monoclinic Pb₆OTe₅ (C2/m, No. 12), +2.4% biaxial strain in the (001) plane | HSE06@PBE | computed band gap E_g: 0.90 eV